PET-OMat-S (machine-learned potential) run on TiTaSiGe (space group Pmmm), (001) biaxial strain, ε = -1% finished: volume = 15.8 Å³/atom
revPBE run on SrCoOS (space group Pmmm) finished: volume = 18.9 Å³/atom